Formula; Space group; System; Functional; Result
Ta2Co; Fm-3m, No. 225; -; SCAN; "density of states N(E) averaged over approximately EF ± 0.2 eV 0.777 states/eV per atom; ⟨vF⟩ 3.888 10⁵ m/s; spin polarization around the Fermi energy 41.76 %; max. atomic spin moment ms 0.982 μB"
SnHf3O8; P-4m2, No. 115; -; DFT-PBE; formation energy -2.92 eV/atom
ordered W0.5Mo0.5S2; P-6m2, No. 187; (0001) biaxial strain, ε = +0.75%; PET-OMat-S+D3(BJ) (machine-learned potential); mean atomic volume 17.8 Å³ per atom
NiCo3Fe4; P4/mmm, No. 123; -; PET-OMat-S (machine-learned potential); elastic stiffness coefficient c44 117.1 GPa
NiZr6Te2; P-62m, No. 189; (10-10) biaxial strain, ε = -0.8%; SevenNet-l3i5 (machine-learned potential); "energy relative to the unstrained structure 1.057 meV atom⁻¹; mean in-plane stress (negative in compression) -0.994 GPa"
BaSrTi2O6; Fm-3m; -1% uniaxial strain along [001]; DFT-PBE; mean atomic volume 12.6 Å³ per atom
CoPtNi; Imm2; +1% biaxial strain in the (001) plane; EAM (force field); mean atomic volume 12.1 Å³ per atom
AlGaAsSb; P3m1, No. 156; -; PW91; formation energy -0.24 eV/atom